Computed values

We ran ωB97M(2)//PBE0-D3(BJ) on the gas-phase reaction [MgI2]2 → 2 MgI2 (remark: not checked against measurements) and found that its dissociation enthalpy (T = 298 K) is 137.6 kJ mol⁻¹.
We ran r2SCAN-D4//PBE0-D3(BJ) on the gas-phase reaction [TiCl4]2 → 2 TiCl4 (remark: not checked against measurements; the dimer is a loose pair) and found that its dissociation enthalpy (T = 298 K) is 8.5 kJ mol⁻¹.
When the gas-phase reaction [GaCl]2 → 2 GaCl is calculated with ωB97M-V//PBE0-D3(BJ), the dissociation enthalpy (T = 298 K) is 59.3 kJ mol⁻¹, the reaction Gibbs energy, Δ_rG, at T = 298 K and p = 1 bar is 21 kJ mol⁻¹, the reaction Gibbs energy, Δ_rG, at T = 500 K and p = 1 bar is -6 kJ mol⁻¹ and the reaction Gibbs energy, Δ_rG, at T = 700 K and p = 1 bar is -32 kJ mol⁻¹.
We ran r2SCAN-D4//PBE0-D3(BJ) on the gas-phase reaction [V(NMe2)4]2 → 2 V(NMe2)4 (remark: not checked against measurements; a ground state's spin is unsure; the dimer is a loose pair) and found that its dissociation enthalpy (T = 298 K) is 16.1 kJ mol⁻¹.
When the gas-phase reaction [AlMe2(OAc)]2 → 2 AlMe2(OAc) is calculated with r2SCAN-D4//PBE0-D3(BJ) (remark: not checked against measurements), the dissociation enthalpy (T = 298 K) is 122.8 kJ mol⁻¹.
When the gas-phase reaction [Sn(OH)4]2 → 2 Sn(OH)4 is calculated with CCSD(T)//PBE0-D3(BJ) (remark: not checked against measurements), the dissociation enthalpy (T = 298 K) is 124.9 kJ mol⁻¹.
We ran PBE0-D3(BJ) on the gas-phase reaction [InF3]2 → 2 InF3 and found that its dissociation enthalpy (T = 298 K) is 187.6 kJ mol⁻¹ and its ΔrS(298 K, 1 bar) is 166 J/(mol K).
We ran r2SCAN-D4//PBE0-D3(BJ) on the gas-phase reaction [Be(OiPr)2]2 → 2 Be(OiPr)2 (remark: not checked against measurements) and found that its dissociation enthalpy (T = 298 K) is 244.6 kJ mol⁻¹.